Calculated properties

[GFN1-xTB (tight binding)] NbWS2Se2, sheet, +0.8% biaxial strain in its plane: theoretical E_gap = 0.0 eV
[GGA-PBE] HfNbC2 (space group P-6m2): minimum optical phonon frequency ω_min at the Γ point (imaginary modes negative) = 86.37 cm^-1